DD-PBE0 on HSE06 geometries gives B on Al's site next to B on Al's site in wurtzite AlN (P63mc) (charge -1, spin 1/2, about C1 symmetry, nucleus: B with 3 N at 1.58 to 1.59 Å, part of the defect and with the most spin) (remark: this charge is never the stable one) an isotropic ¹¹B hyperfine coupling a of 93.6 MHz, an axial ¹¹B hyperfine coupling b (A∥ = a + 2b) of 32.8 MHz, a quadrupole coupling eQVzz/h of ¹¹B of 0.20 MHz and a net spin on the atom (in its Voronoi cell) of 0.473 electrons. r²SCAN predicts that B on C's site next to interstitial F in 4H-SiC (P63mc) (4H polytype, charge +2, on the C site with 4 Si at 1.89 Å) (remark: such values missed their lab check; the frozen core may make Si's shifts 10 to 20% too large) has an initial-state Si 2p binding-energy shift from the perfect crystal (one atom 2.2 Å from the defect's centre) of 1.86 eV, an initial-state Si 2p binding-energy shift from the perfect crystal (mean over 2 atoms 2.3 Å from the defect's centre) of 0.12 eV, an initial-state Si 2p binding-energy shift from the perfect crystal (one atom 2.5 Å from the defect's centre) of 1.82 eV, an initial-state Si 2p binding-energy shift from the perfect crystal (mean over 2 atoms 3.4 Å from the defect's centre) of 0.80 eV and an initial-state Si 2p binding-energy shift from the perfect crystal (one atom 4.8 Å from the defect's centre) of 1.00 eV. rev-vdW-DF2 on r²SCAN+rVV10 geometries gives one H atom on a free-standing h-BN sheet, one layer thick, with a 21.8° tilt boundary of pentagonal and heptagonal rings containing B–B bonds (relaxed defect not equivalent on both faces, the upper face chosen by convention) (remark: barely checked against measurements) a binding energy (at its deepest site, against the free atom, positive if bound) of 1.55 eV, an energy relative to ½ H2 (at its deepest site) of 0.87 eV and an energy relative to an adatom on the pristine sheet (at its deepest site) of -1.48 eV. rev-vdW-DF2 predicts that IrF6 adsorbed on Ir(211) precovered with 11.0 F per nm² (1.09 nm² cell) (remark: the layer rearranges into a higher form than its reference, and a lower one may exist) has a shortest bond from adsorbate F to surface Ir of 2.10 Å and a longest Ir-F bond length within the adsorbate of 2.00 Å. LDA predicts that Ba-W co-doped m-Hf0.5Zr0.5O2 (P21/c), 6.25 cat% Ba and 6.25 cat% W (stress-free, Hf14Zr14Ba2W2O64 SQS supercell, one configuration) (remark: not checked against measurements) has a shortest edge of the pseudocubic cell of 5.120 Å, a middle edge of the pseudocubic cell of 5.182 Å and a longest edge of the pseudocubic cell of 5.294 Å. HSE06 on r²SCAN geometries predicts that an O atom (bonded to 3 In and 1 Zn; 3.62 Å from the defect) at interstitial H (charge +1; as a hydroxyl; nearest metals In at 2.6 Å, In at 2.7 Å, In at 2.8 Å, In at 2.9 Å and In at 3.0 Å) in non-crystalline In-Zn oxide of metal composition In:Zn = 2:1 (remark: such values missed their lab check; a learned potential made the glass) has a quadrupole coupling C_Q of ¹⁷O of 3.42 MHz. r²SCAN gives an O atom (bonded to 2 In and 1 Ga; 3.68 Å from the defect) at interstitial H (charge +1; as a hydroxyl; nearest metals In at 2.4 Å, In at 2.4 Å, In at 2.8 Å, In at 2.9 Å and In at 2.9 Å) in non-crystalline In-Ga oxide of metal composition In:Ga = 3:1 (remark: not checked against measurements; a learned potential made the glass; without the cell's charged background, about 0.2 eV higher per unit of positive charge; with the core hole its sign may differ) an initial-state O 1s binding-energy shift (relative to its element's mean in the defect-free film) of 0.24 eV and an initial-state O 1s binding-energy shift (relative to the same atom without the defect) of 0.24 eV. TASK on r²SCAN geometries predicts that MgZnO2 (Pmc2₁) with 6.25% Ge substitution for Mg (1.3×10²¹ cm⁻³) (ordered-alloy model without spin-orbit coupling, periodic arrangement of neutral dopant atoms, undoped bulk r2SCAN cell dimensions) (remark: not checked against measurements; the valence band edge is ill-defined) has a calculated mean energy of the Ge s level in the gap (above the valence band edge) of 1.58 eV, a calculated bottom of the Ge s level in the gap (above the valence band edge) of 1.48 eV, a calculated top of the Ge s level in the gap (above the valence band edge) of 1.60 eV, a filling of the Ge s level in the gap of 100 % and a share on Ge of the Ge s level in the gap of 31 %. harmonic transition-state theory on rev-vdW-DF2 predicts that the reaction ScCp3* → Sc(cyclo[CCHCHCHCH])Cp2* + H* on Al/Sc-terminated Al3Sc(111) precovered with 15.3 Al per nm² (surface cell area 2.03 nm²) (remark: this method missed its lab check on clean surfaces' barriers; the surface itself rearranges; the barrier may be too high, as the path starts above the reactants' lowest state; a lower path, on which other bonds change too, may exist; the barrier may be too low, as DFT didn't follow the whole path; may be too fast, as any rise to the separated fragments isn't counted) has a log10 of the forward rate constant in s⁻¹ (200 °C) of 4.1, a log10 of the forward rate constant in s⁻¹ (300 °C) of 5.5 and a log10 of the forward rate constant in s⁻¹ (400 °C) of 6.5. LAK on r²SCAN geometries predicts that an O atom (bonded to 1 In and 2 Ga at 1.94 to 2.04 Å) in amorphous In-Ga oxide (In:Ga = 1:1) (defect-free, quenched sample 7) (remark: such values missed their lab check; a learned potential made the glass) has a quadrupole coupling C_Q of ¹⁷O of 5.36 MHz. ωB97M-V//r²SCAN+rVV10 predicts that the reaction Hf* + 4 F* + 3 SiH4(g) → Hf vacancy + HfH3F(g) + 3 SiH3F(g) at a top Hf atom (originally bonded to 6 F; already out on the surface, 6.3 Å from its lattice site) on fluorinated m-HfO2(-111) with 18.3 F/nm² (reconstructed surface, 1.31 nm² cell) (remark: r2SCAN+rVV10 missed its lab check on which materials etch; the surface has many rebuilt forms, and lower ones may exist; the surface is metastable, as it has a lower form) has an overall reaction energy per atom removed of 5.82 eV. BEEF-vdW on rescaled rev-vdW-DF2 geometries gives H in place of one Rh atom 3.3 Å below the Si-terminated MnP-type RhSi(011) surface (axes b < a < c, H sits at the side of the vacancy, whose formation is included) (remark: the same calculation in rev-vdW-DF2 missed its lab check on pure metals) a substitution energy (H taken from gaseous ½ H2, Rh returned to solid Rh) of 3.03 eV. rev-vdW-DF2 predicts that the band of the O-H stretch of OH bonded to Si (the lower in wavenumber of 2 such; one mode per cell) at the reacting site after the step Y-O-H* + HfCl4 → Y-O-HfCl3* + HCl (earlier: YCp3 binds at O-H and loses Cp as CpH, then H2O replaces the grafted group's Cp with OH, releasing CpH (twice)) on α-cristobalite SiO2(101) slab bearing 4.9 single silanols (≡Si-OH) per square nanometer of surface (cell area 1.6 nm²) (remark: such values missed their lab check in r2SCAN+rVV10; one OH had gained or lost an atom beforehand, which the equation doesn't show; the product may have lower forms) has a harmonic wavenumber of 3622 cm-1. r²SCAN with HSE06 band edges gives Pb substituting for Nb in ferroelectric LiNbO3 (#161) (remark: spin-orbit coupling matters here, and is left out; the host's gap is unsure; this method missed its lab check) a transition level above valence band (-1/-3) of 3.57 eV and a transition level below conduction band (-1/-3) of 1.46 eV. r²SCAN + transition-state theory predicts that interstitial H in amorphous In-Al-Zn oxide (In:Al:Zn = 3:1:2) (154-atom sample no. 1) (remark: a learned potential made the glass; the activation energy is too high, to judge by measurements on In-Ga-Zn oxides) has a log10 of the defect's diffusivity in cm²/s (charge +1, at 100 °C) of -18.4, a log10 of the defect's diffusivity in cm²/s (charge +1, at 200 °C) of -14.8, a log10 of the defect's diffusivity in cm²/s (charge +1, at 300 °C) of -12.5 and a log10 of the defect's diffusivity in cm²/s (charge +1, at 400 °C) of -10.8. r²SCAN gives an O vacancy with added H near the interface of SiO2 on the polar faces of 4H-SiC (5.0 Å from interface 1 on the amorphous SiO2 side, Si-face (0001) 4H-SiC/SiO2 interface) (remark: one site in one model; shallow levels aren't counted) a stable charge with the Fermi level at the VBM of 4H-SiC of 1 e and a stable charge with the Fermi level at the CBM of 4H-SiC of 0.00 e.